Computed values

RbH2SeI (Pmma), Na dopant on a Rb site, 1/8 substitution
functional: DFT (LDA)
remark: doubtful: it includes the strain energy of another functional's geometry
substitutional energy: 0.71 eV

Ta4MoSSe9 (Cm), Sb dopant on a Se site (site 9 of 9), 1/27 substitution
functional: DFT-r2SCAN
remark: doubtful: it includes the strain energy of another functional's geometry
substitutional energy: 2.03 eV

Ta2W2S7Te (P3m1), Bi substituting for S (site 5 of 7), 1 in 21
functional: BEEF-vdW
remark: doubtful: it includes the strain energy of another functional's geometry
substitutional energy: 2.25 eV

Ag5Cu4 (R3), Li dopant on an Ag site (site 1 of 3), 1/20 substitution
functional: SevenNet-l3i5 (machine-learned potential)
substitutional energy: -0.55 eV

PbCdSe2 (R3m), P dopant on a Se site (3-fold site), 1/14 substitution
functional: DFT-HSE06
remark: doubtful: it includes the strain energy of another functional's geometry
substitutional energy: 2.49 eV

InGaSe2 (Pmma), Tl dopant on an In site, 1/8 substitution
functional: r²SCAN+D3(BJ)
substitutional energy: 0.80 eV

Nb3Rh (Pm-3n), As substituting for Rh, 1 in 8
functional: PET-MAD-S 1.6 (machine-learned potential)
substitutional energy: -0.55 eV

Pt2NiZn (I4/mmm), Ir substituting for Pt, 1 in 16
functional: DFT-r2SCAN
substitutional energy: 0.65 eV

Nb4MoSi3 (C2/c), W dopant on a Mo site, 1/4 substitution
functional: DFT-PBEsol
substitutional energy: 0.23 eV

SmPdP (P63/mmc), Cu dopant on a Pd site, 1/8 substitution
functional: DFT-PBEsol
substitutional energy: 0.62 eV

La6Rh2CoPt (R3), Pd dopant on a Rh site (next to 1 Co and 6 La), 1/8 substitution
functional: DFT (LDA)
remark: doubtful: it includes the strain energy of another functional's geometry
substitutional energy: 0.14 eV

Mg2ScBiO6 (R3), Hf dopant on a Sc site, 1/7 substitution
functional: DFT-r2SCAN
remark: doubtful
substitutional energy: -0.29 eV